Simulation summary

- Ca3Ce2ThP6 in C2/m: HSE06 computed direct gap Eg^dir 1.34 eV, computed fundamental gap including spin–orbit effects 1.04 eV, computed lowest direct bandgap including spin-orbit interaction 1.29 eV
- C26H18Cl2N2Pd in P-1: r2SCAN+rVV10 electron density-of-states effective mass 2.8 m0, effective conduction band density of states (300 K) 1.2e+20 cm⁻³, splitting between the lowest and second-lowest conduction bands 0.30 eV, hole mass 2.7 m0, mdh* 2.9 m0, Nv at 300 K 1.3e+20 cm⁻³
- YbAgGe in P-62m: r2SCAN electron occupation of the 4s subshell per germanium atom 1.3, band center ε_4s − EF of occupied Ge states -8.39 eV, electron occupation of the 4p subshell per germanium atom 3.1, band center ε_4p − EF of occupied Ge states -2.16 eV
- Na2TlTiBr6 in P1: r2SCAN+U+rVV10 bromine 4p band centre (filled states only, valence band top at zero) -2.38 eV
- UBrCl4 in P-1: r2SCAN+rVV10 shifted to the HSE06 gap refractive index at 589 nm for light polarized at 61° to b 1.96, refractive index at 589 nm for light polarized at 30° to b 2.04, refractive index n for 589 nm light polarised at 17° to the c axis 2.07
- BiMgFe2O6 in R3: r2SCAN+U plasma energy 0.79 eV, √⟨v_F²⟩ 1.93 ×10⁵ m/s, λ × ρ0 183 ×10⁻¹⁶ Ω m², smallest principal plasma frequency 0.72 eV, maximum Drude plasma frequency 0.82 eV, resistivity–mean free path product along the best axis 159 ×10⁻¹⁶ Ω m²
- Ba4PSe2Cl in P2/m: r2SCAN+rVV10 formation energy from the elements -2.17 eV atom⁻¹
- Ca3In2Ga2 in C2/m: r2SCAN shear modulus 27.9 GPa, elastic modulus 68.8 GPa, Poisson's ratio 0.23, ρ_calc 4.28 g/cc, inverse volume compressibility 42.1 GPa, universal anisotropic index 0.68
- Ba5Ge2Br2 in Cmce: r2SCAN+rVV10 E(VB) − E(VB−1) 0.00 eV
- Zr5NbC5 in C2/m: r2SCAN formation energy from the elements -0.87 eV atom⁻¹
- HfVFe4 in F-43m: r2SCAN net magnetization 1.06 μB per atom
- Ta2NbW3 in Cmmm: r2SCAN (remark: metallic, and in good metals electrons carry most of the heat) ratio of bulk to shear moduli (K/G) 3.42, longitudinal sound velocity vL 4.59 km/s, transverse sound velocity 2.11 km/s, average elastic wave velocity vm 2.37 km/s, T_Debye 276 K, minimum phonon thermal conductivity 0.75 W/(m K)
- RaCa2As2 in P-3m1: r2SCAN + spin-orbit coupling VB spin splitting 0.00 meV, valence-band spin-splitting coefficient α 0.00 eV Å, conduction band spin-splitting energy 0.00 meV, spin-splitting coefficient αCB 0.00 eV Å
- Ni2GaAl4 in R-3m: r2SCAN interband imaginary permittivity ε″ at 3 eV 20, interband imaginary permittivity ε″ at 5 eV 7.1
- CsCoBr4 in I4122: r2SCAN+U+rVV10 spacing between the uppermost valence band and the next one of like spin 0.03 eV
- Ba2MgIn2 in C2/m: r2SCAN interband imaginary permittivity ε″ at 3 eV 9.8, interband imaginary permittivity ε″ at 5 eV 3.8
- YCoSn2 in P-1: r2SCAN DOS at the Fermi level 0.30 per eV per atom
- In5GaS6 in P21/m: r2SCAN electron occupation of the 5s subshell per indium atom 1.0, indium 5s band centre (filled states only, valence band top at zero) -5.73 eV, electron occupation of the 5p subshell per indium atom 1.6, electron occupation of the 4s subshell per gallium atom 1.9, gallium 4s band centre (filled states only, valence band top at zero) -3.55 eV, electron occupation of the 4p subshell per gallium atom 1.0
- olivine-type Li2ZnI4: r2SCAN+rVV10 electron occupation of the 3d subshell per zinc atom 10, zinc 3d band centre (filled states only, valence band top at zero) -6.10 eV, electron occupation of the 5p subshell per iodine atom 5.6, iodine 5p band centre (filled states only, valence band top at zero) -1.43 eV
- Ti6CoGe2 in P-62m: r2SCAN incompressibility 139 GPa
- PdNpI6 in C2/m: r2SCAN+rVV10 electron effective mass 1.70 m0
- SNAS (Sr3Al3NbSi2O14): r2SCAN electron occupation of the 2p subshell per oxygen atom 5.2, oxygen 2p band centre (filled states only, valence band top at zero) -2.09 eV
- CsLaGeSe4 in P21: r2SCAN+rVV10 volume 31.9 Å³/atom
- TaNb12In3 in Pmmm: r2SCAN electron occupation of the 5p subshell per indium atom 2.3, band center ε_5p − EF of occupied In states -2.52 eV